Computed values

Crystal & System & Theory & Bader charge on Ta in the ground state [e] & Bader atomic charge q(Ta) in the core-hole final state, hole charge counted [e] \\
\hline
bare θ-TaN(0001), ending in Ta & surface Ta atom (bonded to 3 N; level with the surface's top heavy atom; one of 12 alike) & r²SCAN on r²SCAN+rVV10 geometries & 0.76 & 0.09 \\